1. reaction PbOCl2(g) + e⁻ → PbOCl(g) + Cl⁻(g): B2GP-PLYP-D3(BJ)//ωB97X-D3(BJ) (remark: not checked against measurements) thermodynamic threshold (T = 0 K) -1.86 eV
2. zinc orthostannate (space group P4_122), Zn-site Ge, Wyckoff 4a site, 6-fold coordinated by O, mean neighbour distance 2.13 Å: r2SCAN Bader charge on Ge for defect charge state q = +2 2.50 e
3. F⁻ attack on GeH3-OH with Ge–O bond breaking in aqueous medium, 1 M etchant, 3 more waters treated explicitly, associative channel: ωB97M-V/SMD//B3LYP-D4 (remark: this method missed its lab check; rough, as its top isn't a saddle) gas-phase ΔE_el part of the activation Gibbs energy at 25 °C 5.8 kJ/mol, continuum solvation term of the activation Gibbs energy ΔG‡ at 25 °C 31.2 kJ/mol, ΔZPE‡ at 25 °C 1.2 kJ/mol, thermal correction to ΔH‡ at 25 °C (ZPE not included) -0.2 kJ/mol, entropic contribution (−TΔS‡) to the Gibbs free energy of activation at 25 °C 47.0 kJ/mol
4. gas-phase dissociative ionization e⁻ + WCp2H2 → WCp2H + H⁺ + 2 e⁻: B2GP-PLYP-D3(BJ)//ωB97X-D3(BJ) (remark: not checked against measurements) thermodynamic threshold (T = 0 K) 16.71 eV
5. clean Mo(110) surface, reaction NH3 → NH2* + H*, 1.12 nm² supercell: optB88-vdW//r²SCAN+rVV10 (remark: r2SCAN+rVV10 missed its lab check on barriers) E_TS − E_IS, with the adsorbed state as initial state (IS) 0.82 eV, apparent activation energy relative to the separated reactants -0.30 eV
6. CO2 adsorbed on AlN(0001), with NH2 on three in four of the top Al atoms and NH3 on the rest, coverage 1.00 per nm², reacted: CH2NO2 (with NH2 from the surface, on Al): RPBE-D3//r²SCAN+rVV10 (remark: not checked against measurements; the slab has an unscreened polarization field; other products may be lower) adsorption energy with surface reaction, referenced to the gas-phase molecule (exothermic negative) -0.60 eV
7. [Bi(C2H3O2)(H2O)6]²⁺(aq), dodecahedral, singlet, ligand bound by 2 carboxyl O; ligand, in any protonation state: acetate: ωB97M-V/SMD//B3LYP-D4 with 12 explicit outer waters (remark: a structure keeps a stray imaginary mode) total IAO charge on the outer water molecules 0.54 e
8. (9 -1 2)/(0 1 -5) asymmetric GB (θ = 91°) of WSi2 (C11b): r2SCAN (remark: not checked against measurements; a lower structure may exist) grain boundary formation energy 2.27 J m⁻²
9. indium-doped wurtzite Al0.67Sc0.33N (8.33% of cation sites), no applied stress, one SQS realization with cell contents Al28Sc16In4N48: PBEsol (remark: the same calculation in r2SCAN+rVV10 missed its lab check) ε_∞,⊥ 5.59, high-frequency dielectric constant parallel to the c axis 5.93
10. amorphous WO3 slab with a surface OH density of 4.1 per nm², modeling the native oxide on tungsten, HfCl4 adsorbed on a full inhibitor layer of (dimethylamino)trimethylsilane (bound by SiMe3(NMe2) + H* → SiC3H9* + C2H7N; 2.7 per nm²), less one molecule per cell,, 1.46 nm² supercell: transition-state theory on r²SCAN+rVV10 (remark: not checked against measurements; one patch of a glass that a learned potential made; with estimated vibrations) Arrhenius parameter E_a of molecular desorption at 250 °C 1.09 eV, log10 of the attempt frequency for molecular desorption in s⁻¹ at 250 °C 17.7, log10[k_des,mol (s⁻¹)] at 150 °C 4.6, log10[k_des,mol (s⁻¹)] at 250 °C 7.1, log10[k_des,mol (s⁻¹)] at 350 °C 8.8
11. bare W(110), reaction Hf(OtBu)4 → Hf(OtBu)3* + OtBu* (Hf(OtBu)4 = tetrakis(tert-butoxo)hafnium) at a full inhibitor layer of trimethoxy(propyl)silane (bound by Si(nPr)(OMe)3 → SiC5H13O2* + CH2O* + ½ H2; 2.0 per nm²), 1.48 nm² cell: optB88-vdW//r²SCAN+rVV10 (remark: not checked against measurements; from a constrained structure, not a true saddle; the inhibitors move aside, over an unknown barrier) apparent activation energy relative to the separated reactants 3.34 eV, E_TS − E_IS, with the adsorbed state as initial state (IS) 4.76 eV, ΔE_TS = E_TS(with inhibitor) − E_TS(without inhibitor), best site on each surface 5.76 eV
12. freestanding Hf0.5Zr0.5O2 membrane with (011) faces and 12 cation layers, derived from the polar oIII polymorph (Pca2_1), c-axis polarization, alternating hafnium and zirconium planes, uptake of 3 H2O per face, negative face gaining 1 H⁺ from the positive face, both per 37 Å² cell: one-shot HSE06 on r²SCAN+rVV10 orbitals and geometries (remark: this method missed its lab check; some molecules are loosely bound and turn easily; sensitive to the arrangement of H; the k-mesh can miss a band edge) bulk-referenced ionization potential of the positively polarized surface 7.34 eV, bulk-referenced ionization potential of the negatively polarized surface 7.30 eV
13. amorphous mixed oxide of indium, gallium and zinc in the atomic proportions 1:1:4, Zn atom (bonded to 4 O; 3.13 Å from the defect) at interstitial H (charge +1; as a hydroxyl; nearest metals Zn at 2.4 Å, Ga at 2.5 Å, Zn at 2.7 Å, Zn at 2.7 Å and Zn at 2.7 Å): HSE06 on r²SCAN geometries (remark: such values missed their lab check; a learned potential made the glass; includes a lasting rearrangement of the glass) ⁶⁷Zn quadrupole coupling constant (C_Q) 32.8 MHz
14. hydrogen-passivated (2×1) reconstruction of the silicon (001) surface, outside the reaction site, reaction AsH3(g) → AsH2* + H* (dissociative adsorption) at the two atoms of one dimer (bare Ge and bare Ge), 2.36 nm² surface cell: r²SCAN+rVV10 (remark: this method missed its lab check on barriers) surface reaction barrier from the adsorbed reactant, E_act 0.61 eV, TS energy vs. separated reactants -0.15 eV, activation energy of the reverse reaction 1.88 eV
15. amorphous mixed oxide of indium, gallium and zinc in the atomic proportions 3:2:1, In atom (bonded to 5 O at 2.09 to 2.27 Å), undefected host, quenched structure no. 1: r2SCAN (remark: such values missed their lab check, which had only other elements; a learned potential made the glass) ¹¹⁵In quadrupolar coupling constant C_Q 268 MHz, EFG asymmetry parameter η 0.72
16. D022-TiGa3 (space group I4/mmm), single-crystalline, (001) top surface, I ∥ [100], specularity parameter p = 0 at all surfaces: r²SCAN + a Boltzmann size-effect model (remark: not checked against measurements; its bulk resistivity comes from a calculation that missed its lab check) thin-film resistivity at 295 K and 5 nm thickness 21.6 μΩ·cm, thin-film resistivity at 295 K and 10 nm thickness 16.7 μΩ·cm, thin-film resistivity at 295 K and 20 nm thickness 14.0 μΩ·cm
17. AlCl3 on clean Ge(100)-p(2×2) with buckled dimers, 0.78 intact molecules per nm²: RPBE-D3//r²SCAN+rVV10 (remark: the same calculation in r2SCAN+rVV10 missed its lab check) ΔE_ads relative to ½ Al2Cl6(g) -0.91 eV
18. Al1 Os1 (space group Pm-3m), bound B–vacancy pair, with the vacancy on the Os site,: RPBE on rescaled r²SCAN geometries (remark: not checked against measurements) base-10 logarithm of the number of vacancies per host atom needed to bind half of the boron atoms at 100 °C -9.3, base-10 logarithm of the number of vacancies per host atom needed to bind half of the boron atoms at 400 °C -6.0, base-10 logarithm of the number of vacancies per host atom needed to bind half of the boron atoms at 800 °C -4.5
19. LaCl2⁻ formation through loss of neutral NCO in DEA to gaseous LaCl2(NCO): CCSD(T)//ωB97X-D3(BJ) (remark: not checked against measurements) thermodynamic threshold (T = 0 K) 3.81 eV
20. am-InGaZnO4, O atom (bonded to 2 In and 2 Ga; 2.66 Å from the defect) at an O vacancy holding two H (charge 0; as two H on metals; the missing O was bonded to 3 In and 1 Zn; nearest metals In at 2.1 Å, In at 2.3 Å, Zn at 2.3 Å, In at 2.4 Å and Zn at 2.9 Å): r2SCAN (remark: not checked against measurements; a learned potential made the glass; includes a lasting rearrangement of the glass; with the core hole its sign may differ) initial-state O 1s binding energy relative to the average for oxygen in the defect-free film 0.24 eV, O 1s binding energy shift in the initial-state approximation, relative to the same atom without the defect 0.26 eV
21. amorphous HfO2 capacitor with TiN(111) electrodes and 5.2 excess O atoms per nm², mean line of the regular Ti atoms inside the electrode in a stack: PBEsol ΔSCF on r²SCAN geometries (remark: one small model of the interface; the stack has a lower, rebuilt form) Ti 2p3/2 XPS peak position in binding energy (E_F = 0, calibrated to one measured peak) 455.65 eV
22. Ru(0001) with one fcc-bound H atom per top-layer Ru atom, O atom (in CHOS; bonded to C) of reacted COS (turned into CHOS (with H from the slab, on Ru)), coverage 0.99 × 10¹⁴ cm⁻²: r²SCAN ΔSCF on r²SCAN+rVV10 geometries (remark: not checked against measurements; other products may be lower) initial-state part of BE(O 1s) + Φ(adsorbate-free surface) − BE(1s of C-bonded O in COS gas) -0.66 eV
23. amorphous In-Ga-Zn oxide (In:Ga:Zn = 2:1:1), Zn atom (neighbours O at 2.01, 2.09, 2.11, 2.16, 2.19 and 2.22 Å; nearest metal In at 2.99 Å), defect-free, quenched sample 2: HSE06 ΔSCF on r²SCAN geometries (remark: not checked against measurements; a learned potential made the glass) Zn 2p core-level binding energy shift relative to the Zn average in the defect-free film -0.29 eV
24. α-cristobalite SiO2(101) surface with a single-silanol density of 4.9 nm⁻², reaction O-SiH(NMe2)2* + O3 → O-SiH(NMe2)(NMeCH2-OOOH)* (oxidant's insertion; following O-H* + SiH(NMe2)3 → O-SiH(NMe2)2* + HNMe2; the grafted Si is bonded to one O of the surface), 1.63 nm² surface cell: ωB97M-V//r²SCAN+rVV10 (remark: not checked against measurements) reaction energy ΔE, separated reactants → product -2.61 eV, energy change from the separated reactants to the product, at the best site located -2.80 eV